Computed values

AsAuSr2 (space group No. 166) | PBEsol | shear modulus (Hill average) 15.49 GPa | Young's modulus (Hill average) 39.65 GPa | energy relative to the Fm-3m structure 97.05 meV/atom | Poisson's ratio (Hill average) 0.280 | longitudinal speed of sound in a polycrystal 2.905 km/s | transverse speed of sound in a polycrystal 1.605 km/s
AlGaMgS2SeTe (space group No. 1), biaxial ε∥ = +1.6%, (001) plane | LDA | energy relative to the unstrained cell 1.555 meV/atom | mean in-plane stress, positive in tension 0.634 GPa
YLuCo4Ge4 (space group Cmmm) | PET-OMat-S (machine-learned potential) | transverse speed of sound in a polycrystal 2.850 km/s | elastic Debye temperature 377.6 K
magnesium gallate (space group No. 63) | r2SCAN0 | computed band gap 6.19 eV